Computed values

* GaS (gallium monosulfide) (P-6m2), Ga-site vacancy (V_Ga), 2h (1/3, 2/3, z) site with z = 0.42, growth conditions minimizing the defect formation energy: r²SCAN+rVV10 with HSE06 band edges (remark: further charges may be stable) formation energy for EF in the middle of the band gap 1.90 eV
* LiBeN (P21/c), N-site vacancy (V_N), at the defect's most favorable μ limit: r²SCAN with HSE06 band edges formation energy for EF in the middle of the band gap 1.00 eV
* CuAuIn2S4 (Fmm2), interstitial S, in the growth that favours it most: r²SCAN with HSE06 band edges (remark: further charges may be stable) formation energy for EF in the middle of the band gap 1.62 eV
* Ba4Zr3O10 (I4/mmm), Ba-site vacancy (V_Ba), Wyckoff site 4e at 0, 0, 0.3, growth conditions giving the lowest defect formation energy: r²SCAN with HSE06 band edges (remark: further charges may be stable) formation energy for EF in the middle of the band gap 0.79 eV
* Sr7Zr(BO3)6 (R-3), interstitial H atom (H_i), at the defect's most favorable μ limit: r²SCAN with HSE06 band edges formation energy for EF in the middle of the band gap 1.35 eV
* CuAu-ordered CuInS2 (P-4m2), Mg on In's site, in the growth that favours it most: r²SCAN with HSE06 band edges formation energy for EF in the middle of the band gap 0.31 eV
* RbNaS (P4/nmm), F-for-S substitution (F_S), at the defect's most favorable μ limit: r²SCAN+rVV10 with HSE06 band edges formation energy for EF in the middle of the band gap 0.12 eV
* CuIn3P2Te2 (P-4m2), In-site vacancy (V_In), 1d (0, 0, 0.5), growth limit minimizing the defect's ΔHf: r²SCAN+rVV10 with HSE06 band edges (remark: further charges may be stable) formation energy for EF in the middle of the band gap 2.90 eV